DFT results

Compound; Space group; Functional; Bulk modulus [GPa]
copper metavanadate (CuV2O6); P-1, #2; r2SCAN+U; 68